According to DFT (PBEsol), NiSi (P63/mmc) (remark: doubtful: it includes the strain energy of another functional's geometry) has an energy relative to the Pnma structure of 103.1 meV/atom.